Calculated properties

| compound | space group | case | functional | remark | result |
|---|---|---|---|---|---|
| anatase-phase TiO₂ in which germanium replaces 4 of the titanium atoms in 8 formula units | - | one special quasirandom structure, stress-free, space group P2221, ideal anatase axes ordered a ≤ b, monodomain, fixed strain, T = 0 K | DFT-PBEsol | the same calculation in r2SCAN+rVV10 missed its lab check | isotropic average of the static dielectric tensor 20.9; static dielectric constant along a 24.0; static dielectric constant along b 24.0; zero-frequency relative permittivity for E ∥ c 14.7 |
| MeNCH2 adsorbed on bare Cu(111) | - | associative (non-dissociative) adsorption at 1.14 nm⁻² | vdW-DF2 | - | shortest interfacial N-Cu bond, adsorbate N to substrate Cu 2.19 Å |
| InGaZnO4 | P2/m | Zn on Ga's site, with its cations ordered, net spin 2 μB at charge +1 and 1 μB at charge 0, in a metastable form at charge +1 | r²SCAN + one-dimensional multiphonon theory with HSE06 coupling | one charge would lose its carrier to a band; depends on the cell's size; near or past the s-wave limit, so it only shows fast capture; such values missed their lab check badly, and real capture can be far faster | direct NMP hole capture cross section, 300 K, charge state 0 7.5e-18 cm² |
| PH₃ on Si(111) whose top Si atoms each carry one Cl | - | associative (non-dissociative) adsorption at 0.87 nm⁻² | ωB97M-V//r²SCAN+rVV10 | not checked against measurements | adsorption energy, defined as E(adsorbate/surface) − E(surface) − E(free adsorbate) -0.16 eV |
| a shorted capacitor of polar (Pca21) ZrO2 (001) between N-ended TaN(111) electrodes | - | 8 cation planes thick, rock-salt TaN strained to fit the film, abrupt single-domain model, polarization counted from cubic fluorite, polarity named as it started, at the interface that the polarization points away from | r²SCAN+rVV10 | not checked against measurements; the film didn't stay uniform, so its phase and any polarization are only the starting ones; an electrode reconstructed; the film reconstructed here | areal density of O(film)–Ta(electrode) contacts 7.5 per nm²; minimum distance between O in the film and Ta in the electrode 1.91 Å; avg. contact length, film O to electrode Ta 1.96 Å; areal density of Zr(film)–Ta(electrode) contacts 10.0 per nm²; minimum distance between Zr in the film and Ta in the electrode 3.21 Å; avg. contact length, film Zr to electrode Ta 3.69 Å |
| polar orthorhombic (Pca21) Hf₀.₅Zr₀.₅O₂ with Al on 6.25% of the cation sites and compensating vacancies on 1.56% of the O sites | - | coherent with the (001) plane of the polar phase at -2% biaxial strain, in its own most stable orientation, one SQS supercell (Hf₁₅Zr₁₅Al₂O₆₃) | DFT-r2SCAN | not checked against measurements | short lattice constant of the pseudocubic cell 4.929 Å; length of the middle pseudocubic axis 5.155 Å; longest pseudocubic lattice constant 5.277 Å |
| the gas-phase dissociative electron attachment e⁻ + SiH3CH2SiH2Me → SiH3CH2SiH2 + CH3⁻ | - | parent molecule: 1,3-disilabutane | r²SCAN-D4//ωB97X-D3(BJ) | not checked against measurements | thermodynamic threshold energy at 0 K 3.61 eV |
| electron-impact cracking of GeHBr₂ gas to GeHBr⁺ + Br + 2e⁻ | - | - | CCSD(T)//ωB97X-D3(BJ) | not checked against measurements | thermodynamic threshold energy at 0 K 11.20 eV |
| Ta₂O₅ (amorphous) contacted on both sides by TiN(001) | - | Ti atom (bonded to 5 N at 2.02 to 2.22 Å; in the electrode's outer plane) in a stack | PBEsol ΔSCF on r²SCAN geometries | atoms' shifts narrowly missed their lab check; one small model of the interface | Ti 2p3/2 CEBE (zero at E_F, scale calibrated to one measured line) 455.59 eV; shift in Ti 2p binding energy from its average over the electrode's interior titanium atoms 0.03 eV; Ti 2p BE shift due to initial-state effects, relative to the average BE inside the electrode 0.04 eV; final-state relaxation contribution to the Ti 2p binding-energy shift with respect to the average line inside the electrode -0.01 eV |
| bare W(110) | - | reaction [S]* + Hf(NEtMe)4 → NEtMe* + [S]Hf(NEtMe)3* (Hf(NEtMe)4 = tetrakis(ethylmethylamido)hafnium) at a full inhibitor layer of butanethiol (bound by BuSH → C4H9* + S* + ½ H2; 2.7 per nm²), 1.48 nm² cell | rev-vdW-DF2//r²SCAN+rVV10 | not checked against measurements; an unconfirmed saddle | apparent barrier (transition state vs. separated reactants) 0.76 eV |
| the transition state of the gas-phase ligand exchange WOF4 + Al(CH3)3 → WO(CH3)F3 + Al(CH3)2F | - | singlet path, step 2 of 2 | ωB97X-D3(BJ) | - | r(Al–F) for the bond made in the reaction 1.71 Å; MBO(Al–F) for the bond formed during the reaction 0.82 |
| amorphous Ga2O3 | - | 14 O atoms (those within 4 Å of the defect) at an O vacancy holding one H (charge -1; as H on metal; the missing O was bonded to 3 Ga; nearest metals Ga at 1.3 Å, Ga at 1.8 Å, Ga at 2.5 Å, Ga at 3.0 Å and Ga at 3.1 Å) | DFT-r2SCAN | not checked against measurements; a learned potential made the glass; metals trap two of the electrons, and in HSE06 such forms are almost never as stable as charge +1; without the cell's charged background, about 0.2 eV higher per unit of positive charge | average initial-state O 1s BE shift vs. the same atoms in the defect-free cell -0.06 eV |
| the reaction H2* → 2 H* on Si-terminated tetragonal WSi2(112) | - | - | optB88-vdW//rev-vdW-DF2 | not checked against measurements | reaction energy E_rxn, non-interacting separate adsorbates -1.08 eV |
| bare NiAl(110) | - | etch step HBr(g) → Br (on 1 Al and 2 Ni) + H (on 1 Al and 1 Ni) (HBr breaking its H-Br bond), 0.92 nm² cell | r²SCAN+rVV10 | - | transition-state Bader charge of the reacting Ni atom -1.78 e; transition-state Bader charge of the reacting Al atom 1.62 e; transition-state Bader charge of the reacting Br atom -0.31 e; transition-state Bader charge of the reacting H atom 0.10 e |
| Ru₃Al₂B₂ | Cmmm | r2SCAN-relaxed structure, c < a < b | HSE06 + Boltzmann transport with a constant relaxation time | the same calculation in r2SCAN missed its lab check on Hall coefficients for a constant mean free path | ordinary low-field Hall coefficient R_H for B ∥ a at 295 K (negative for electrons) 2.01 ×10⁻¹⁰ m³/C; ordinary R_H (B ∥ b, B → 0, 295 K) 3.04 ×10⁻¹⁰ m³/C; ordinary weak-field Hall coefficient at 295 K with the field along the c axis (negative for electron-like carriers) 4.17 ×10⁻¹⁰ m³/C; ordinary Hall coefficient R_0 in the weak-field limit at 295 K, averaged over directions (negative for electron-like carriers) 3.07 ×10⁻¹⁰ m³/C |
| CH₄ adsorbed on the silicon-terminated (021) face of the C49 polymorph of TiSi₂ (a axis shortest, b axis longest) | - | - | optB88-vdW//rev-vdW-DF2 | the same calculation in rev-vdW-DF2 missed its lab check | energy of adsorption (negative = exothermic) -0.16 eV |